DFT results

1. CuAl (space group C2/m), 0.2 at.% excess Al, cell with β = 125°: r2SCAN + transition-state theory with r2SCAN vibrations (remark: this method missed its lab check on diffusion in compounds; leaves out a mechanism that could be faster; a lower path may exist) -d ln D/d(1/kBT) at 300 °C, D being the net-transport (not tracer) diffusivity of Cu along a 1.60 eV, log10 D_Cu (cm²/s) at 100 °C, ∥ a, net transport, not tracer -23.9, log10 D_Cu (cm²/s) at 300 °C, ∥ a, net transport, not tracer -16.3, log10 D_Cu (cm²/s) at 400 °C, ∥ a, net transport, not tracer -14.2, pre-exponential factor of the net-transport (not tracer) diffusion coefficient of Cu along a 0.006 cm²/s, a-axis diffusion activation volume of Cu for net transport, not tracer diffusion 0.60 atomic volumes